DFT results

r2SCAN meta-GGA run on Sc2Co2Si2C in C2/m, monoclinic finished: unscreened plasma frequency = 3.10 eV, root-mean-square Fermi velocity = 2.98 ×10⁵ m/s, ρλ = 16.3 ×10⁻¹⁶ Ω m², lowest Drude plasma frequency = 2.42 eV, ħω_p (max) = 3.63 eV, ρλ product along the best axis = 11.9 ×10⁻¹⁶ Ω m²